DFT results

1. Ni at the Σ3 (111)[1-10] symmetric tilt grain boundary in bcc Mo, substituting for Mo, 2.91 solute atoms per nm²: PBEsol + Landauer transport (remark: the same calculation in r2SCAN missed its lab check on pure metals' clean boundaries) specific resistance added to the clean boundary's 0.013 fΩ m², specific resistance 0.783 fΩ m², mean electron reflection probability 49.5 %, Landauer conductance per area 0.6324 ×10¹⁵ S/m²
2. Si segregated at the fcc Cu Σ5 (310)[001] symmetric tilt GB, substituting for Cu, 4.95 solute atoms per nm²: r2SCAN + Landauer transport (remark: this method missed its lab check on pure metals' clean boundaries; may not be converged) specific resistance added to the clean boundary's 0.272 fΩ m², specific resistance 0.425 fΩ m², mean electron reflection probability 32.7 %, Landauer conductance per area 0.7695 ×10¹⁵ S/m²
3. Zn at the Σ11 (113)[1-10] STGB in fcc Ir, substituting for Ir, 1.17 solute atoms per nm²: PBEsol+SOC + Landauer transport (remark: the same calculation in r2SCAN missed its lab check on pure metals' clean boundaries; may not be converged) specific resistance added to the clean boundary's 0.071 fΩ m², specific resistance 0.399 fΩ m², mean electron reflection probability 43.6 %, Landauer conductance per area 1.093 ×10¹⁵ S/m²
4. interstitial boron impurity at a Σ5 [001](210) symmetric tilt boundary in NiAl (CsCl structure), 1.36 solute atoms per nm²: LAK + Landauer transport (remark: the same calculation in r2SCAN missed its lab check on pure metals' clean boundaries; may not be converged) specific resistance added to the clean boundary's 0.004 fΩ m², specific resistance 0.855 fΩ m², mean electron reflection probability 46.4 %, Landauer conductance per area 0.5431 ×10¹⁵ S/m²
5. S-decorated Σ5(001) twist GB in fcc-Rh, substituting for Rh, 1.38 solute atoms per nm²: LAK + Landauer transport (remark: the same calculation in r2SCAN missed its lab check on pure metals' clean boundaries; may not be converged) specific resistance added to the clean boundary's 0.069 fΩ m², specific resistance 0.444 fΩ m², mean electron reflection probability 51.6 %, Landauer conductance per area 1.162 ×10¹⁵ S/m²
6. interstitial C at the asymmetric 86° grain boundary (8 -9 1 5)/(4 -3 -1 -15) in hcp Ru, site ranked 26 of 84 from the most stable by a learned potential, 0.97 solute atoms per nm²: PBEsol + Landauer transport (remark: the same calculation in r2SCAN missed its lab check on pure metals' clean boundaries) specific resistance added to the clean boundary's -0.012 fΩ m², specific resistance 0.804 fΩ m², mean electron reflection probability (incident from the (8 -9 1 5) grain) 53.8 %, mean electron reflection probability (incident from the (4 -3 -1 -15) grain) 59.7 %, Landauer conductance per area 0.7060 ×10¹⁵ S/m²
7. Cl substituting for Al at the Σ3 (112)[1-10] symmetric tilt grain boundary in CsCl-type RuAl, 1.15 solute atoms per nm²: PBEsol + Landauer transport (remark: the same calculation in r2SCAN missed its lab check on pure metals' clean boundaries; may not be converged) specific resistance added to the clean boundary's 0.107 fΩ m², specific resistance 0.729 fΩ m², mean electron reflection probability 49.9 %, Landauer conductance per area 0.6842 ×10¹⁵ S/m²